ωB97M-V//r²SCAN+rVV10 predicts that the reaction SiH2CH3* → SiH* + CH4(g) (elimination from an adsorbed fragment; the group's CH3 leaves with one of its own H atoms) at the two atoms of one dimer (Si-SiH2CH3 and Si-H) on otherwise H-saturated Si(001)(2×1) (in-plane supercell area 2.36 nm²) (remark: not checked against measurements) has an activation energy of 2.91 eV and a backward barrier from the adsorbed products of 1.21 eV.

r²SCAN+rVV10 gives the etch step (*N)3SiF + H2O(g) → (*N)2SiF(OH) + *NH (H2O breaking the Si-N back bond) on amorphous Si3N4 with 4.3 NH2 and 4.3 NH per nm² (reactant-state bonds at one Si centre: r(Si–F) = 1.59 Å, r(Si–N) = 1.73/1.76/1.78 Å, cell area = 1.16 nm²) (remark: this method missed its lab check on barriers; its edge-sharing tetrahedra may be unusually reactive; one patch of a glass that a learned potential made; one site of one small amorphous model; the surface is metastable, as it has a lower form) an activation barrier relative to the adsorbed state of 0.98 eV, a transition state energy with respect to the separated reactants of 0.34 eV and a reverse activation barrier, E_a,rev of 1.98 eV.

HSE06-D3(BJ)//r²SCAN+rVV10 with a CCSD(T) cluster correction gives the etch step (*Si)Si(OH)3 + H2O(g) + H2O(g) → *SiH + H2O(g) + Si(OH)4(g) (H2O breaking the last Si-Si back bond, with a second H2O as the proton's relay; once the site has reacted with 2 H2O) on (100) surface of Si0.5Ge0.5 in the 2×1 reconstruction with one H at each end of every dimer (on the Si atom starting with three Si–O bonds (1.63, 1.64, 1.65 Å) and one Si–Si bond (2.36 Å), rupture of the 2.36 Å bond, 1.22 nm² per cell) (remark: r2SCAN+rVV10 missed its lab check on barriers; one random arrangement of the alloy) an activation barrier relative to the adsorbed reactants of 1.15 eV and a TS energy relative to isolated reactants of 0.28 eV.

r²SCAN+rVV10 gives the reaction O-H* + BCl3 → O-BCl2* + HCl on a-Al2O3 slab with 7.2 surface OH per nm² (in-plane cell area 1.11 nm²) (remark: this method missed its lab check on barriers; a lower path may exist; includes a surface proton's move; one patch of a glass that a learned potential made; other bonds change too; the saddle may be that of another motion; the slab has a lower form) an activation energy from the adsorbed state of 0.65 eV.

HSE06-D3(BJ)//r²SCAN+rVV10 predicts that the etch step (*O)3Si(OH) + HF(g) → (*O)2SiF(OH) + *OH (HF breaking the Si-O back bond) on a-SiO2 with 2.1 OSiMe3/nm² and 2.1 OH/nm² (surface Si with pre-reaction bonds to O of 1.60, 1.61, 1.62 and 1.65 Å, of which the 1.60 Å one breaks, lateral cell area 1.45 nm²) (remark: r2SCAN+rVV10 missed its lab check on barriers; one patch of a glass that a learned potential made; one site of one small amorphous model) has an activation barrier relative to the adsorbed reactants of 1.51 eV, a TS energy relative to isolated reactants of 1.09 eV and a reverse activation barrier of 0.47 eV.

r²SCAN+rVV10 predicts that the reaction aniline → C6H6N* + H* (by C-H scission) on bare (0001) face of ruthenium (in-plane cell area 1.01 nm²) (remark: this method missed its lab check on barriers) has an activation energy from the adsorbed state of 0.93 eV and an E_TS relative to the separated reactants of -2.55 eV.

HSE06-D3(BJ)//r²SCAN+rVV10 gives the reaction O-Ti(NMe2)3* + H2O → O-Ti(NMe2)2(OH)* + HNMe2 (co-reactant's ligand exchange; following O-H* + Ti(NMe2)4 → O-Ti(NMe2)3* + HNMe2; the grafted Ti is bonded to two O of the surface) on amorphous InGaZnO4 with an areal OH density of 6.9 groups/nm² (in-plane supercell area 1.16 nm²) (remark: r2SCAN+rVV10 missed its lab check on barriers; a higher saddle may lie on the way; one patch of a glass that a learned potential made) an activation barrier relative to the adsorbed state of 0.83 eV, an E_TS relative to separated reactants of -0.14 eV, a ΔE‡_rev (referenced to an intermediate) of 0.66 eV and an energetic span δE, max(E_j − E_i) with state j after state i, desorption included of 1.01 eV.

ωB97M-V//r²SCAN+rVV10 predicts that the ligand transfer F* + SiCl(CH3)3 → Cl* + SiF(CH3)3, which hands Cl to a top Hf atom (originally bonded to 6 F) on HfF4(100) surface (1.52 nm² slab cell) (remark: r2SCAN+rVV10 missed its lab check on barriers) has an activation barrier relative to the adsorbed state of 0.99 eV, a transition state energy with respect to the separated reactants of -0.19 eV, a backward barrier from the adsorbed product state of 1.02 eV and a highest overall barrier between any state and a later state, with the desorption step counted of 1.05 eV.